Calculated properties

the gas-phase reaction of PtCl2(CO)2 with N2H4 giving the oxidative-addition product Pt(NH2)2Cl2(CO)2 was studied in r2SCAN-D4//ωB97X-D3(BJ) (remark: the same calculation in ωB97M-V missed its lab check on transition metals' reaction enthalpies), where its reaction enthalpy ΔHr (298 K) equals 55.9 kJ mol⁻¹.
the gas-phase reaction SbI3 + NH3 → SbI2(NH2) + HI was studied in ωB97M-V//PBE0-D3(BJ) in PySCF (remark: not checked against measurements), where its ΔrH(298 K) equals 84.1 kJ mol⁻¹.
the gas-phase reaction AlI → Al + I was studied in rev-vdW-DF2//PBE0-D3(BJ) (remark: not checked against measurements), where its heat of reaction, ΔH, at 298 K equals 352.6 kJ mol⁻¹.
Within ωB97M-V//PBE0-D3(BJ), the gas-phase reaction Ti(NMe2)3(StBu) → Ti(NMe2)3(SH) + Me2C=CH2 (remark: not checked against measurements) is found to have a ΔrH(298 K) of 62.8 kJ mol⁻¹, a ΔGr at 298 K and 1 bar of 3 kJ mol⁻¹, a ΔGr at 500 K and 1 bar of -39 kJ mol⁻¹ and a ΔGr at 700 K and 1 bar of -81 kJ mol⁻¹.
the gas-phase reaction CH3CH(CH3)NCH2 → CH3CHCH3 + CH2N was studied in r2SCAN-D4//PBE0-D3(BJ) (remark: not checked against measurements), where its heat of reaction, ΔH, at 298 K equals 269.9 kJ mol⁻¹.
Within CCSD(T)//ωB97X-D3(BJ), the gas-phase ligand exchange Ir(CH2CHCHCH2)Cp + AlH3 → IrH(CH2CHCHCH2) + AlH2Cp (remark: not checked against measurements) is found to have a reaction enthalpy ΔHr (298 K) of 184.5 kJ mol⁻¹.
the gas-phase reaction SiI3OH → SiI2O + HI was studied in RPBE//PBE0-D3(BJ) (remark: not checked against measurements), where its heat of reaction, ΔH, at 298 K equals 190.0 kJ mol⁻¹.
Within r2SCAN+rVV10//PBE0-D3(BJ), the gas-phase reaction cyclo[CH2CH2CH2CH2CHCH] → chd + H2 (chd: 1,3-cyclohexadiene) (remark: not checked against measurements) is found to have a heat of reaction, ΔH, at 298 K of 114.8 kJ mol⁻¹.
the gas-phase reaction Al(CH3CH(CH2)CH3)2(EtCp) → AlH(CH3CH(CH2)CH3)(EtCp) + CH3C(CH2)CH3 was studied in optB88-vdW//PBE0-D3(BJ) (remark: the same calculation in ωB97M-V missed its lab check), where its heat of reaction, ΔH, at 298 K equals 92.5 kJ mol⁻¹.
Within ωB97M-V//ωB97X-D3(BJ), the gas-phase reaction Ru(C2H5)Cp(CO)2 + Si(OH)(OSiH3)3 → RuCp(OH)(CO)2 + Si(OSiH3)3(CH2CH3) (second reactant: a molecular model of a lone silanol; surface modeled: silica) (remark: not checked against measurements) is found to have a reaction enthalpy ΔHr (298 K) of 130.2 kJ mol⁻¹, a ΔG_rxn (100 °C, 1 bar) of 130.0 kJ mol⁻¹, a ΔG_rxn (200 °C, 1 bar) of 129.8 kJ mol⁻¹, a ΔG_rxn (300 °C, 1 bar) of 129.6 kJ mol⁻¹ and a ΔG_rxn (400 °C, 1 bar) of 129.3 kJ mol⁻¹.
Within ωB97M-V//PBE0-D3(BJ), the gas-phase reaction IrBr3 + NH3 → IrBr2(NH2) + HBr (remark: not checked against measurements; unsure, as CCSD(T) disagrees; a ground state's spin is unsure) is found to have a ΔrH(298 K) of 16.4 kJ mol⁻¹, a ΔGr at 298 K and 1 bar of 22 kJ mol⁻¹, a ΔGr at 500 K and 1 bar of 24 kJ mol⁻¹ and a ΔGr at 700 K and 1 bar of 25 kJ mol⁻¹.
MoO2Br2 + CH4 → Mo(CH3O)(OH)Br2 (addition, gas phase) was studied in PBE0-D3(BJ)//ωB97X-D3(BJ) (remark: not checked against measurements), where its reaction enthalpy ΔHr (298 K) equals 95.5 kJ mol⁻¹.